First-principles data

compound & space group & method & result \\
\hline
Ca2Sb & I4/mmm & r2SCANh & net moment 0.0 μB/atom \\
Zr2Mn7S11 & C2/m & r2SCAN+rVV10 & energy of formation -1.3 eV/atom \\
CrK2Cl4 & P2_1/c & r2SCAN+U+rVV10 & volume 27 Å³/atom \\
MgRaRb2Br6 & Fm-3m & DD-RSH-CAM with spin-orbit coupling & computed band gap 6.7 eV \\
Fe2Sr8As2Se7 & C2/m & r2SCAN+rVV10 & computed band gap 0.0 eV \\
AlTlSe2 & I4/mcm & r2SCAN+rVV10 & energy to give off solid Se 1.76 eV per atom; mass that the first step gives off as Se 40.6 % \\
NiMgTl2F6 & P4/mmm & r2SCAN+U & volume 14 Å³/atom \\
KLiCa2F6 & Pmc21 & r2SCAN & net moment 0.0 μB/atom \\
zinc-blende CoO & F-43m & PBEsol+DMFT at 600 K & magnetic ions' share of the states at the poorer edge of the gap by DMFT, taken as 0 if there is no gap or a wide band sets it 0.0 %; mean lasting moment of the Co atoms by DMFT 2.8 μB \\
O3-CoLiO2 & - & r2SCAN+rVV10 & computed band gap 1.9 eV \\
Ra2SbSe & I4_1/amd & r2SCAN & density 5.82 g/cm³; cohesive energy 3.47 eV/atom \\
Tl5Nd3 & Cmcm & PBE & density 10.36 g/cm³; energy above competing phases -28 meV/atom; states at Fermi level 0.60 per eV per atom \\